Simulation summary

Si(001)-(2×1) slab with the remaining surface sites passivated by hydrogen, band of the antisymmetric Ge-H stretch of GeH3 bonded to Si (4 modes per cell) at the reacting site after the step Ge2H6(g) → GeH3* + GeH3* (at the two atoms of one dimer (bare Si and bare Si)), cell covering 2.4 square nanometres; rev-vdW-DF2 (remark: the product may have lower forms); intensity-weighted mean harmonic frequency 2063 cm-1
dehydrated a-SiO2 with 1.4 free OH groups per nm² and strained, exposed Si atoms, band of the bend of OH bonded to Si (mixed with the Si-O stretch of OH bonded to Si; motion of the slab's own bonds; the higher in wavenumber of 2 such; one mode per cell), cell covering 1.5 square nanometres; rev-vdW-DF2 (remark: such values missed their lab check in r2SCAN+rVV10; one small patch, and a learned potential made the glass); harmonic wavenumber 851 cm-1
hydroxylated α-Al2O3(0001), with 15.3 bridging OH per nm², band of the O-H stretch of OH bonded to two Al (the higher in wavenumber of 2 such; 7 modes per cell), 1.4 nm² cell; r²SCAN+rVV10 (remark: such values missed their lab check in r2SCAN+rVV10); intensity-weighted mean harmonic frequency 3865 cm-1; Morse-estimated fundamental ν01 3678 cm-1; harmonic frequency with H replaced by D 2814 cm-1
β-Si3N4, silicon interstitial (Si_i), charge +3, Cs symmetry, local vibrational mode: the 2nd highest of 2 found about its light atoms, mostly of atoms other than the defect's Si, in a phonon gap; r²SCAN (remark: its lab check passed, but had no case like this; further local modes may be missing; may lie within the host's longitudinal optical band); harmonic wavenumber 760 cm-1
GaN(0001) with 0.75 ML NH2 and 0.25 ML NH3 on the top-layer Ga atoms, band of the antisymmetric deformation of NH3 bonded to Ga (mixed with the scissor of NH2 bonded to Ga; 6 modes per cell), cell covering 1.0 square nanometres; GGA-PBEsol (remark: the slab has an unscreened polarization field); intensity-weighted mean harmonic frequency 1598 cm-1
hydroxylated monoclinic HfO2(-111), with 2.3 terminal OH, 2.3 bridging OH and 2.3 H2O per nm², band of the scissor of OH2 bonded to Hf (3 modes per cell), 1.3 nm² cell; r²SCAN+rVV10 (remark: such values missed their lab check in r2SCAN+rVV10); intensity-weighted mean harmonic frequency 1665 cm-1; harmonic frequency with H replaced by D 1212 cm-1
tungstenite (WS2) (space group P63/mmc, No. 194), carbon on the sulfur site (C_S), 2H polytype, at the measured lattice, charge 0, C3v symmetry, local vibrational mode: the highest of 2, 2-fold degenerate; HSE; harmonic wavenumber 670 cm-1
hydrogen-terminated germanium (100)-(2×1) with one hydrogen atom at each end of every dimer, band of the Ge-H stretch of GeH bonded to three Ge (4 modes per cell) at the reacting site before the step Ge-H* + Hf(NMe2)4 → Ge-Hf(NMe2)3* + HNMe2, cell covering 1.3 square nanometres; GGA-PBEsol; intensity-weighted mean harmonic frequency 1997 cm-1